{"compound": "(001) ordered K0.5Li0.5CuCl2 surface", "space_group": "I222, #23", "system": "4.0 Å thin film", "method": "r²SCAN", "surface formation energy [J m⁻²]": 0.1}
{"compound": "Ir2CoPt", "space_group": "R3m", "system": "(11-20) surface, 4.0 Å film", "method": "MACE-MPA-0 (machine-learned potential)", "surface formation energy [J m⁻²]": 2.5}
{"compound": "(010) Y2ScZr3N6 surface", "space_group": "C2/m, #12", "system": "9.8 Å thin film", "method": "LDA", "remark": "doubtful: it includes the strain energy of another functional's geometry", "surface formation energy [J m⁻²]": 2.8}
{"compound": "(010) BiSO3F surface", "space_group": "P21/m, #11", "system": "10.6 Å thin film", "method": "HSE12+SOC", "remark": "doubtful: it includes the strain energy of another functional's geometry", "surface formation energy [J m⁻²]": 0.3}
{"compound": "CdZn4Se4Te", "space_group": "Imm2", "system": "(010) surface, 4.1 Å film", "method": "HSE06", "surface formation energy [J m⁻²]": 0.2}
{"compound": "(10-10) CaLa2Ag6 surface", "space_group": "P6/mmm, #191", "system": "14.3 Å thin film", "method": "HSE06", "remark": "doubtful: it includes the strain energy of another functional's geometry", "surface formation energy [J m⁻²]": 0.9}
{"compound": "(010) RhAsS surface", "space_group": "Pca21, #29", "system": "11.5 Å thin film", "method": "LDA", "remark": "doubtful: it includes the strain energy of another functional's geometry", "surface formation energy [J m⁻²]": 1.7}
{"compound": "BaTeO4", "space_group": "P21/c", "system": "(001) surface, 13.5 Å film", "method": "LAK", "remark": "doubtful: it includes the strain energy of another functional's geometry", "surface formation energy [J m⁻²]": 0.5}